Relaxed structures from a DFT study of an O vacancy near the interface of HfO2/SiO2 on Si(001) (model 2)

They can include metastable forms and reference structures, such as a clean host or a free molecule. Learned potentials proposed many of the starting structures, and made any amorphous part.

A periodic cell (H4Hf33O129Si122, charge +1, net moment 1 μB), relaxed in r2SCAN:
288
Lattice="10.8885 0 0 0 10.8885 0 -0.2638 -0.329 39.0348" pbc="T T T"
O 7.955 7.99 0.174
O 2.731 8.078 0.231
O 2.678 2.582 0.324
Si 1.649 6.893 0.542
Si 9.03 9.181 0.505
Si 7.374 1.632 0.575
Si 6.838 6.884 0.631
Si 1.585 1.431 0.699
Si 8.988 3.45 0.669
Si 3.765 3.723 0.732
Si 3.844 9.195 0.689
Si 10.78 8.028 1.706
Si 5.478 2.526 1.813
Si 10.778 2.545 1.926
Si 8.034 5.242 1.872
Si 2.631 5.32 2.023
Si 5.368 8.042 2.043
Si 2.681 10.733 2.009
Si 8.102 10.769 2.002
Si 9.465 6.644 3.163
Si 1.223 9.347 3.226
Si 4.103 1.214 3.272
Si 6.7 3.923 3.284
Si 1.221 3.952 3.301
Si 9.523 1.159 3.352
Si 4.025 6.639 3.364
Si 6.707 9.442 3.354
Si 2.671 2.582 4.609
Si 8.101 2.563 4.638
Si 2.606 8.018 4.638
Si 8.117 8.009 4.603
Si 5.369 5.259 4.698
Si 10.771 5.322 4.651
Si 10.845 10.686 4.699
Si 5.359 10.764 4.734
Si 1.329 1.201 5.992
Si 6.747 1.232 6.04
Si 3.992 3.922 6.041
Si 9.435 3.938 6.01
Si 1.267 6.657 6.01
Si 6.749 6.653 5.992
Si 9.45 9.348 6.03
Si 3.968 9.372 6.022
Si 10.831 2.564 7.347
Si 5.382 2.582 7.408
Si 2.629 5.303 7.387
Si 8.084 5.298 7.386
Si 5.358 8 7.36
Si 10.811 7.999 7.403
Si 2.64 10.738 7.404
Si 8.089 10.731 7.389
Si 4.021 1.203 8.737
Si 9.462 1.218 8.725
Si 1.276 3.931 8.733
Si 6.718 9.354 8.729
Si 6.737 3.956 8.772
Si 9.442 6.644 8.752
Si 3.997 6.66 8.756
Si 1.274 9.37 8.761
Si 2.666 2.58 10.08
Si 8.14 2.604 10.12
Si 5.36 5.309 10.136
Si 10.787 5.274 10.11
Si 2.642 8.026 10.146
Si 8.077 8.002 10.116
Si 5.367 10.717 10.092
Si 10.766 10.71 10.107
Si 1.271 1.208 11.367
Si 6.763 1.194 11.39
Si 4.018 3.92 11.479
Si 1.231 6.643 11.459
Si 6.731 6.66 11.507
Si 4.023 9.395 11.506
Si 9.401 9.359 11.508
Si 9.474 3.962 11.559
Si 2.593 -0.094 12.775
Si 0.021 2.538 12.821
Si 5.444 2.52 12.774
Si 2.607 5.292 12.797
Si 8.053 5.316 12.942
Si 10.742 7.965 12.871
Si 5.418 8.057 12.89
Si 8.037 10.763 12.852
Si 9.493 1.205 14.129
Si 3.972 1.275 14.105
Si 4 6.643 14.114
Si 1.262 9.384 14.102
Si 1.378 3.867 14.237
Si 6.728 3.835 14.255
Si 6.666 9.506 14.335
Si 9.347 6.714 14.376
Si 4.962 4.919 15.345
Si 10.549 4.95 15.404
Si 2.797 8.188 15.397
Si 3.392 3.137 15.461
Si 10.657 10.563 15.458
Si 8.377 2.677 15.571
Si 4.871 10.567 15.577
Si 8.279 8.491 15.729
O 9.429 3.878 15.912
O 3.871 9.314 15.91
O 9.536 9.495 16.024
H 0.424 0.314 16.631
O 0.474 5.353 16.728
O 2.059 7.508 16.669
H 5.271 5.274 16.759
O 5.03 0.427 17.018
O 8.046 1.909 16.962
O 3.776 2.727 17.024
O 7.553 8.353 17.198
Si 1.184 6.498 17.57
Si 4.633 1.708 17.957
O -0.006 7.343 18.246
O 7.538 -0.153 18.52
Si 7.598 1.483 18.475
O 6.077 2.103 18.615
O 2.153 5.668 18.566
Si 7.572 9.123 18.646
O 3.87 7.499 19.131
O 3.588 1.522 19.202
O 8.911 8.663 19.426
O 6.333 8.532 19.534
O 4.211 10.016 19.466
O 8.636 2.057 19.574
Si 10.333 7.915 19.65
Si 3.072 6.231 19.761
Si 4.764 8.58 19.94
Si 3.631 0.362 20.307
O 4.191 5.218 20.289
O 0.58 8.79 20.321
O 10.45 3.842 20.593
O 9.932 6.62 20.606
Si 9.636 2.434 20.843
O 6.788 5.814 20.842
O 2.208 -0.096 20.98
O 10.712 1.179 21.018
O 2.011 6.594 20.957
Si 5.409 5.147 21.354
O 4.275 8.405 21.492
O 4.554 0.712 21.572
O 5.53 3.592 21.733
O 6.957 10.466 21.742
Hf 8.258 6.719 21.788
Hf 1.935 8.541 21.782
Hf 0.247 5.27 21.866
Si 0.993 0.575 21.952
O 8.759 2.49 22.215
O 9.121 8.652 22.254
Si 5.697 0.239 22.571
O 6.844 7.994 22.732
Si 7.738 9.394 22.696
O 0.654 10.049 22.726
O 5.067 5.809 22.849
O 9.216 5.465 22.893
O 1.644 1.614 22.951
O 0.567 7.405 23.013
O 0 3.72 23.075
O 2.03 5.059 23.163
O 6.132 1.513 23.482
O 2.923 8.24 23.581
Hf 5.393 3.501 23.673
Hf 4.921 7.738 23.683
O 5.426 10.029 23.774
Hf 9.126 3.373 23.961
O 8.224 10.151 24.043
Hf 1.623 3.232 24.148
Hf 10.377 8.926 24.116
O 3.66 2.741 24.317
O 7.197 4.01 24.289
Hf 1.936 6.607 24.516
O 8.937 7.8 25.067
O 3.808 6.564 25.201
Hf 6.736 0.386 25.255
O 8.273 1.881 25.308
O -0.108 2.461 25.256
O 0.59 5.278 25.353
O 6.138 7.519 25.37
O 0.145 10.324 25.473
O 0.656 7.878 25.646
O 5.182 4.341 25.862
O 9.077 4.521 25.962
O 5.798 1.926 26.117
O 2.08 3.491 26.15
Hf 9.956 6.382 26.168
Hf 9.827 0.862 26.315
Hf 3.843 2.572 26.417
Hf 7.135 3.613 26.394
Hf 7.462 8.537 26.562
O 5.802 10.028 26.558
O 8.26 10.452 26.553
Hf 5.12 6.238 26.779
O 2.931 0.872 27.053
Hf 0.246 3.747 27.054
Hf 1.337 9.594 27.223
O 3.165 8.631 27.352
O 6.831 5.251 27.531
O 8.882 7.507 27.585
O 9.723 2.363 27.705
O 0.031 0.074 27.941
O -0.134 5.603 27.908
O 6.098 7.848 27.975
O 3.759 5.998 28.229
Hf 4.672 9.777 28.247
O 7.213 2.772 28.279
O 3.833 3.251 28.317
O 1.112 2.693 28.534
O 0.738 8.12 28.493
O 4.675 0.755 29.023
Hf 2.757 1.567 29.076
Hf 2.672 7.506 29.229
O 2.359 10.214 29.166
Hf 9.93 7.123 29.335
Hf 10.407 1.388 29.459
Hf 7.17 4.432 29.512
O 6.495 9.952 29.508
O 8.535 0.714 29.575
Hf 6.558 1.245 29.555
O 8.867 5.413 29.749
O 4.361 8.409 29.8
Hf 4.054 4.541 29.947
O 5.839 5.852 29.96
Hf 6.319 7.903 30.156
O 5.649 3.072 30.25
O 8.417 8.228 30.257
O 1.341 1.172 30.486
O 2.637 5.846 30.473
O 2.897 3.044 30.797
O 10.375 10.342 30.759
O 10.445 2.827 31.049
O -0.15 6.394 31.01
O 1.823 8.159 31.025
Hf 1.513 10.125 31.164
Hf 8.357 10.206 31.157
O 7.835 3.764 31.363
O 6.946 1.03 31.505
Hf 9.692 4.688 31.568
O 3.315 10.466 31.904
Hf 1.358 2.645 32
O 4.923 4.651 32.102
Hf 1.595 6.474 32.225
Hf 6.131 2.809 32.314
O 5.676 7.352 32.251
O 0.846 4.532 32.484
Si 6.389 8.816 32.845
O 1.061 0.658 32.904
O 4.684 1.576 32.906
Si 4.875 6.033 32.977
O 8.793 10.331 33.134
Si 4.173 0.076 33.17
O 3.348 6.448 33.194
O 9.018 5.362 33.279
O 5.281 9.824 33.513
O 0.613 7.554 33.564
O 6.588 3.343 34.149
O 7.407 8.406 34.087
O 5.735 5.848 34.326
Si 1.672 0.842 34.392
O 1.611 2.55 34.36
O 3.142 0.213 34.469
Si 8.542 9.516 34.51
Si 9.268 5.137 34.844
O 10.221 3.806 34.998
Si 0.04 7.641 35.05
Si 6.428 4.608 35.11
O 9.923 8.91 35.141
Si 0.84 3.538 35.486
O 10.054 6.361 35.516
O 0.787 0.35 35.642
O 1.672 4.886 35.718
O 7.897 4.983 35.679
O 7.915 10.382 35.763
O 1.328 7.552 36.08
O 5.457 4.354 36.379
Si 1.924 6.172 36.697
O 0.772 2.646 36.839
O 3.534 6.223 36.926
Si 0.252 1.113 36.97
O 9.538 1.077 37.065
Si 8.363 -0.03 37.229
Si 4.683 5.218 37.483
O 7.137 0.668 38.07
O 1.145 5.875 38.115
O 8.996 9.638 38.128
O 0.855 0.446 38.313
H 9.111 3.52 38.326
O 3.97 4.108 38.406
O 5.761 6.066 38.35
H 4.207 9.457 38.515

A periodic cell (H4Hf33O129Si122, charge +1, net moment 1 μB), relaxed in r2SCAN:
288
Lattice="10.8885 0 0 0 10.8885 0 -0.2638 -0.329 39.0348" pbc="T T T"
O 7.962 8.006 0.173
O 2.728 8.083 0.241
O 2.683 2.591 0.322
Si 9.034 9.195 0.543
Si 7.37 1.651 0.625
Si 1.64 6.908 0.593
Si 1.598 1.442 0.74
Si 8.989 3.458 0.713
Si 6.856 6.902 0.676
Si 3.842 9.197 0.724
Si 3.769 3.731 0.756
Si 10.777 8.041 1.733
Si 5.473 2.542 1.835
Si 10.785 2.546 1.95
Si 8.04 5.254 1.901
Si 2.635 5.323 2.038
Si 2.686 10.739 2.035
Si 8.101 10.776 2.023
Si 5.372 8.048 2.067
Si 9.469 6.651 3.197
Si 4.107 1.22 3.301
Si 6.703 3.929 3.311
Si 1.225 3.955 3.327
Si 1.227 9.351 3.256
Si 9.528 1.159 3.377
Si 4.03 6.638 3.387
Si 6.707 9.448 3.384
Si 2.671 2.584 4.625
Si 8.103 2.561 4.65
Si 8.115 8.014 4.621
Si 5.368 5.259 4.717
Si 10.774 5.322 4.668
Si 2.61 8.014 4.651
Si 10.845 10.685 4.72
Si 5.357 10.765 4.753
Si 1.331 1.2 6.011
Si 9.435 3.934 6.027
Si 1.271 6.655 6.029
Si 6.75 6.651 6.011
Si 3.967 9.368 6.04
Si 6.75 1.231 6.058
Si 3.993 3.919 6.062
Si 9.451 9.345 6.052
Si 5.382 2.575 7.416
Si 10.829 2.559 7.355
Si 2.627 5.297 7.397
Si 8.082 5.291 7.393
Si 5.355 7.995 7.369
Si 10.813 7.993 7.411
Si 2.638 10.732 7.414
Si 8.086 10.727 7.399
Si 4.021 1.194 8.748
Si 9.461 1.21 8.737
Si 1.274 3.921 8.745
Si 6.716 9.346 8.739
Si 6.734 3.948 8.784
Si 9.444 6.633 8.759
Si 3.995 6.652 8.767
Si 1.272 9.363 8.774
Si 2.661 2.567 10.08
Si 8.138 2.594 10.123
Si 5.352 5.295 10.138
Si 10.783 5.261 10.112
Si 8.077 7.988 10.111
Si 5.363 10.704 10.095
Si 10.76 10.698 10.11
Si 2.64 8.017 10.15
Si 1.268 1.192 11.373
Si 6.763 1.178 11.393
Si 4.011 3.903 11.484
Si 1.229 6.628 11.461
Si 6.73 6.646 11.5
Si 9.399 9.34 11.511
Si 4.02 9.383 11.514
Si 9.473 3.947 11.565
Si 0.019 2.523 12.818
Si 5.436 2.499 12.766
Si 2.599 5.273 12.795
Si 8.034 10.742 12.844
Si 2.584 10.777 12.775
Si 8.041 5.295 12.93
Si 10.738 7.946 12.867
Si 5.422 8.039 12.876
Si 9.491 1.179 14.125
Si 3.965 1.258 14.108
Si 4.006 6.625 14.098
Si 1.254 9.361 14.109
Si 6.717 3.813 14.247
Si 1.363 3.857 14.246
Si 6.664 9.485 14.334
Si 9.335 6.691 14.366
Si 4.953 4.898 15.335
Si 3.381 3.121 15.447
Si 10.516 4.924 15.389
Si 2.81 8.168 15.367
Si 8.362 2.649 15.544
Si 10.644 10.537 15.457
Si 4.871 10.541 15.554
Si 8.276 8.462 15.71
O 9.409 3.846 15.925
O 3.868 9.293 15.923
O 9.521 9.474 16.05
H 0.406 0.286 16.637
O 0.394 5.348 16.746
O 2.103 7.45 16.653
H 5.258 5.25 16.754
O 8.026 1.871 16.949
O 5.048 0.388 17.018
O 3.779 2.708 17.025
O 7.561 8.306 17.21
Si 1.17 6.483 17.52
Si 4.633 1.674 17.925
O 0.022 7.401 18.203
Si 7.585 1.441 18.445
O 7.558 10.691 18.549
O 6.067 2.051 18.634
O 2.087 5.628 18.561
Si 7.563 9.08 18.635
O 3.9 7.388 19.129
O 3.576 1.464 19.175
O 4.14 9.922 19.442
O 8.857 8.559 19.492
O 8.633 2.011 19.558
Si 10.338 7.893 19.608
O 6.321 8.514 19.556
Si 3.045 6.148 19.728
Si 4.747 8.512 19.917
Si 3.62 0.304 20.262
O 4.121 5.094 20.277
O 0.548 8.766 20.348
O 9.971 6.57 20.548
O 10.477 3.747 20.612
O 6.728 5.783 20.744
Si 9.637 2.344 20.809
O 2.009 6.546 20.946
O 2.214 -0.156 20.991
O 10.706 1.087 21.002
Si 5.386 5.069 21.28
O 4.561 0.659 21.517
O 4.242 8.345 21.478
Hf 8.222 6.71 21.619
O 5.585 3.523 21.679
Hf 1.954 8.483 21.739
Hf 0.216 5.23 21.817
O 6.965 10.451 21.847
Si 0.988 0.502 21.94
O 8.777 2.387 22.2
O 9.06 8.65 22.315
Si 5.638 0.199 22.584
O 9.118 5.431 22.737
O 6.776 7.899 22.66
O 0.663 9.984 22.743
O 5.049 5.704 22.808
Si 7.633 9.297 22.774
O 1.612 1.572 22.937
O 0.553 7.308 22.993
O -0.05 3.769 23.14
O 2.032 4.994 23.158
O 6.029 1.474 23.522
Hf 5.383 3.538 23.608
Hf 4.883 7.685 23.646
O 2.886 8.157 23.564
O 5.303 9.97 23.752
Hf 9.07 3.297 23.92
Hf 10.363 8.783 24.02
Hf 1.585 3.169 24.133
O 3.664 2.814 24.328
O 7.168 3.97 24.296
O 7.961 9.895 24.253
Hf 1.958 6.518 24.495
O 8.922 7.623 24.978
O -0.154 2.369 25.226
O 3.828 6.505 25.196
Hf 6.606 0.374 25.294
O 8.213 1.819 25.279
O 6.115 7.546 25.331
O 0.632 5.213 25.405
O -0.077 10.183 25.444
O 0.609 7.776 25.623
O 5.218 4.368 25.907
O 9.088 4.432 25.916
O 5.774 1.938 26.19
O 2.022 3.344 26.15
Hf 9.954 6.291 26.154
Hf 9.755 0.826 26.311
Hf 3.898 2.772 26.417
Hf 7.165 3.561 26.416
Hf 7.593 8.56 26.397
O 5.667 10.03 26.588
O 8.134 10.514 26.667
Hf 5.225 6.28 26.767
Hf 0.206 3.679 27.036
O 2.915 8.825 27.076
O 3.228 1.001 27.24
Hf 0.998 9.316 27.154
O 6.916 5.221 27.525
O 9.111 7.694 27.491
O 9.718 2.317 27.71
O -0.014 0.019 27.899
O 10.641 5.49 27.907
O 6.454 7.761 27.899
Hf 4.199 10.15 27.953
O 3.837 6.234 28.209
O 7.195 2.748 28.319
O 3.862 3.493 28.339
O 1.13 2.687 28.54
O 0.745 7.9 28.534
Hf 2.907 1.88 29.21
O 2.26 9.998 29.189
O 4.643 0.743 29.314
Hf 9.903 7.045 29.347
Hf 2.703 7.704 29.267
O 4.48 8.659 29.437
Hf 10.521 1.369 29.461
Hf 7.176 4.42 29.527
O 8.614 0.877 29.72
Hf 6.578 1.252 29.693
O 8.877 5.382 29.781
O 5.898 5.935 29.925
Hf 6.371 8.028 29.88
O 6.74 10.035 29.872
Hf 4.125 4.761 29.991
O 5.637 3.139 30.287
O 8.464 8.217 30.318
O 1.508 1.223 30.508
O 2.707 6.018 30.483
O 10.466 10.405 30.729
O 2.917 3.249 30.83
O -0.106 6.388 31.009
O 10.524 2.829 31.085
O 1.866 8.211 31.101
Hf 1.6 10.168 31.202
Hf 8.479 10.251 31.158
O 7.85 3.788 31.384
O 6.975 1.136 31.632
Hf 9.725 4.685 31.601
O 3.398 10.418 31.973
Hf 1.41 2.701 32.064
O 4.972 4.813 32.081
Hf 1.609 6.523 32.274
O 5.676 7.544 32.254
Hf 6.137 2.895 32.351
O 0.881 4.576 32.526
O 1.129 0.7 32.926
O 4.612 1.686 32.867
Si 4.91 6.167 32.989
Si 6.373 8.84 33.051
Si 4.194 0.173 33.207
O 3.382 6.558 33.213
O 8.809 10.306 33.153
O 9.049 5.38 33.292
O 0.622 7.598 33.585
O 5.387 9.994 33.584
O 6.555 3.444 34.168
O 7.449 8.422 34.182
O 5.801 5.978 34.309
Si 1.7 0.895 34.438
O 1.621 2.601 34.381
O 3.185 0.288 34.51
Si 8.595 9.565 34.583
Si 9.287 5.174 34.87
O 10.236 3.845 35.024
Si 6.427 4.712 35.137
Si 0.077 7.679 35.091
O 9.977 8.962 35.178
Si 0.853 3.583 35.537
O 10.064 6.412 35.521
O 0.808 0.389 35.662
O 1.679 4.935 35.743
O 7.907 5.046 35.687
O 7.942 10.431 35.794
O 1.359 7.585 36.1
O 5.427 4.452 36.358
Si 1.933 6.206 36.761
O 0.792 2.671 36.863
Si 0.27 1.136 37.016
O 3.539 6.265 36.971
O 9.558 1.102 37.072
Si 8.378 0.004 37.289
Si 4.682 5.253 37.539
O 7.146 0.705 38.093
O 1.124 5.902 38.142
O 9.007 9.657 38.149
O 0.876 0.455 38.334
H 9.101 3.513 38.359
O 3.975 4.105 38.406
O 5.782 6.075 38.381
H 4.203 9.458 38.545

A periodic cell (H4Hf33O129Si122, charge +2), relaxed in r2SCAN:
288
Lattice="10.8885 0 0 0 10.8885 0 -0.2638 -0.329 39.0348" pbc="T T T"
O 7.955 7.994 0.19
O 2.731 8.084 0.244
O 2.679 2.586 0.34
Si 1.651 6.896 0.534
Si 9.029 9.187 0.499
Si 7.377 1.638 0.566
Si 6.835 6.886 0.628
Si 1.585 1.432 0.695
Si 8.992 3.459 0.659
Si 3.765 3.729 0.729
Si 3.846 9.203 0.681
Si 10.782 8.032 1.714
Si 5.482 2.528 1.82
Si 10.777 2.553 1.928
Si 8.037 5.244 1.875
Si 2.631 5.326 2.029
Si 5.367 8.049 2.046
Si 2.684 10.736 2.013
Si 8.102 10.777 2.007
Si 9.465 6.648 3.163
Si 1.224 9.353 3.227
Si 4.104 1.217 3.271
Si 6.702 3.929 3.285
Si 1.222 3.957 3.299
Si 9.522 1.167 3.353
Si 4.024 6.646 3.364
Si 6.709 9.445 3.351
Si 2.671 2.586 4.615
Si 8.1 2.569 4.648
Si 2.606 8.025 4.647
Si 8.118 8.011 4.611
Si 5.37 5.264 4.704
Si 10.771 5.327 4.657
Si 10.844 10.692 4.704
Si 5.361 10.769 4.74
Si 1.327 1.206 5.995
Si 6.746 1.237 6.045
Si 3.992 3.928 6.043
Si 9.436 3.944 6.014
Si 1.266 6.662 6.014
Si 6.748 6.657 5.996
Si 3.97 9.379 6.024
Si 9.451 9.353 6.032
Si 5.38 2.587 7.417
Si 10.831 2.57 7.357
Si 2.63 5.308 7.396
Si 8.084 5.304 7.395
Si 5.358 8.006 7.37
Si 10.809 8.004 7.413
Si 2.639 10.744 7.412
Si 8.09 10.736 7.399
Si 4.02 1.208 8.743
Si 9.461 1.224 8.732
Si 1.275 3.937 8.74
Si 6.718 9.36 8.735
Si 6.737 3.961 8.777
Si 9.44 6.649 8.759
Si 3.996 6.666 8.761
Si 1.275 9.375 8.766
Si 2.665 2.586 10.092
Si 8.139 2.607 10.133
Si 5.362 5.315 10.146
Si 10.787 5.279 10.123
Si 8.075 8.007 10.13
Si 5.367 10.723 10.104
Si 10.768 10.717 10.119
Si 2.64 8.03 10.158
Si 1.271 1.215 11.377
Si 6.76 1.199 11.4
Si 4.018 3.927 11.485
Si 1.23 6.649 11.469
Si 6.728 6.666 11.517
Si 4.022 9.399 11.512
Si 9.401 9.367 11.515
Si 9.471 3.967 11.567
Si 2.592 -0.089 12.793
Si 0.019 2.542 12.839
Si 5.443 2.528 12.79
Si 2.607 5.297 12.81
Si 10.741 7.971 12.886
Si 5.413 8.062 12.906
Si 8.035 10.769 12.868
Si 8.053 5.322 12.957
Si 9.492 1.208 14.142
Si 3.972 1.281 14.116
Si 3.999 6.647 14.128
Si 1.26 9.391 14.113
Si 1.386 3.866 14.245
Si 6.728 3.843 14.268
Si 6.663 9.51 14.343
Si 9.347 6.72 14.385
Si 4.968 4.931 15.367
Si 10.552 4.953 15.42
Si 2.789 8.191 15.419
Si 3.401 3.144 15.486
Si 10.658 10.569 15.48
Si 8.375 2.677 15.593
Si 4.868 10.572 15.601
Si 8.276 8.495 15.753
O 9.43 3.879 15.911
O 3.868 9.317 15.914
O 9.535 9.498 16.027
H 0.423 0.319 16.651
O 0.483 5.352 16.733
O 2.043 7.514 16.677
H 5.281 5.291 16.777
O 5.023 0.438 17.029
O 8.041 1.91 16.974
O 3.78 2.733 17.04
O 7.544 8.359 17.209
Si 1.181 6.498 17.593
Si 4.632 1.712 17.986
O -0.019 7.331 18.259
O 7.53 -0.152 18.521
Si 7.598 1.483 18.497
O 6.078 2.107 18.627
O 2.163 5.666 18.568
Si 7.568 9.125 18.667
O 3.864 7.504 19.131
O 3.582 1.525 19.218
O 8.914 8.669 19.426
O 6.326 8.531 19.541
O 4.212 10.023 19.466
O 8.641 2.055 19.583
Si 10.327 7.91 19.67
Si 3.077 6.232 19.772
Si 4.756 8.584 19.947
Si 3.627 0.358 20.322
O 4.203 5.223 20.288
O 0.583 8.783 20.324
O 10.449 3.844 20.597
O 9.922 6.617 20.621
Si 9.64 2.437 20.859
O 6.796 5.808 20.855
O 2.204 -0.101 20.985
O 10.713 1.18 21.03
O 2.012 6.588 20.961
Si 5.413 5.146 21.365
O 4.264 8.41 21.495
O 4.554 0.708 21.581
O 5.525 3.591 21.741
O 6.953 10.457 21.746
Hf 8.257 6.707 21.82
Hf 1.933 8.536 21.797
Hf 0.249 5.264 21.884
Si 0.992 0.57 21.964
O 8.754 2.492 22.222
O 9.117 8.644 22.256
Si 5.697 0.232 22.581
O 6.842 7.99 22.744
Si 7.737 9.388 22.703
O 0.65 10.042 22.731
O 9.227 5.456 22.919
O 5.067 5.813 22.855
O 1.65 1.601 22.964
O 0.566 7.398 23.02
O 0.005 3.701 23.074
O 2.028 5.055 23.172
O 6.136 1.506 23.488
O 2.921 8.234 23.59
Hf 5.397 3.489 23.682
Hf 4.921 7.734 23.699
O 5.426 10.022 23.783
Hf 9.131 3.369 23.973
O 8.228 10.147 24.046
Hf 10.374 8.922 24.127
Hf 1.627 3.224 24.156
O 3.662 2.733 24.324
O 7.199 4.004 24.296
Hf 1.935 6.602 24.527
O 8.934 7.793 25.074
O 3.807 6.557 25.211
Hf 6.739 0.38 25.265
O 8.275 1.875 25.316
O -0.105 2.456 25.264
O 0.586 5.271 25.359
O 6.137 7.512 25.381
O 0.146 10.319 25.479
O 0.653 7.873 25.654
O 5.184 4.334 25.868
O 9.078 4.514 25.972
O 5.8 1.92 26.122
O 2.082 3.487 26.157
Hf 9.953 6.375 26.176
Hf 9.83 0.857 26.322
Hf 3.844 2.564 26.424
Hf 7.137 3.606 26.402
Hf 7.463 8.531 26.572
O 5.806 10.022 26.57
O 8.263 10.444 26.558
Hf 5.12 6.228 26.787
O 2.934 0.864 27.062
Hf 0.248 3.743 27.062
Hf 1.336 9.587 27.229
O 3.165 8.624 27.36
O 6.831 5.243 27.541
O 8.882 7.503 27.595
O 9.724 2.359 27.712
O 0.033 0.069 27.948
O -0.134 5.599 27.916
O 6.098 7.84 27.986
O 3.759 5.99 28.238
O 7.214 2.764 28.288
O 3.836 3.243 28.325
Hf 4.669 9.77 28.254
O 1.114 2.689 28.541
O 0.739 8.114 28.502
O 4.675 0.746 29.034
Hf 2.758 1.56 29.082
Hf 2.672 7.498 29.235
O 2.361 10.207 29.174
Hf 9.932 7.114 29.342
Hf 10.408 1.386 29.462
Hf 7.171 4.423 29.52
O 6.498 9.943 29.523
O 8.536 0.707 29.581
Hf 6.558 1.238 29.562
O 8.867 5.405 29.758
O 4.36 8.402 29.809
Hf 4.054 4.533 29.953
O 5.839 5.843 29.968
Hf 6.317 7.89 30.152
O 5.65 3.065 30.261
O 8.413 8.218 30.273
O 1.34 1.166 30.491
O 2.639 5.839 30.483
O 2.899 3.037 30.805
O 10.375 10.333 30.764
O -0.15 6.387 31.019
O 1.824 8.152 31.033
O 10.445 2.826 31.052
Hf 1.515 10.118 31.166
Hf 8.362 10.197 31.153
O 7.834 3.76 31.375
O 6.947 1.023 31.513
Hf 9.69 4.683 31.576
O 3.313 10.461 31.916
Hf 1.357 2.641 32.002
O 4.925 4.645 32.112
Hf 1.596 6.467 32.23
Hf 6.134 2.8 32.32
O 5.674 7.348 32.262
O 0.845 4.526 32.498
O 1.059 0.656 32.91
O 4.687 1.569 32.923
Si 6.38 8.805 32.862
Si 4.872 6.025 32.986
O 8.797 10.322 33.135
Si 4.17 0.071 33.18
O 3.347 6.441 33.208
O 9.019 5.358 33.292
O 5.277 9.817 33.527
O 0.611 7.549 33.571
O 7.405 8.4 34.099
O 6.595 3.336 34.158
O 5.734 5.844 34.337
Si 1.671 0.836 34.395
O 1.613 2.544 34.372
O 3.138 0.204 34.481
Si 8.545 9.511 34.508
Si 9.269 5.133 34.855
O 10.221 3.801 35.018
Si 6.435 4.604 35.111
Si 0.038 7.638 35.053
O 9.919 8.905 35.154
Si 0.844 3.533 35.49
O 10.059 6.356 35.532
O 0.781 0.347 35.647
O 1.679 4.88 35.725
O 7.898 4.982 35.694
O 7.918 10.386 35.761
O 1.327 7.554 36.088
O 5.463 4.349 36.387
Si 1.924 6.172 36.69
O 0.778 2.646 36.852
O 3.533 6.228 36.936
Si 0.253 1.115 36.969
O 9.538 1.084 37.084
Si 8.364 -0.025 37.221
Si 4.684 5.219 37.475
O 7.135 0.667 38.072
O 1.149 5.874 38.118
O 8.992 9.643 38.131
O 0.854 0.445 38.318
H 9.119 3.537 38.321
O 3.973 4.113 38.411
O 5.758 6.068 38.355
H 4.208 9.463 38.507
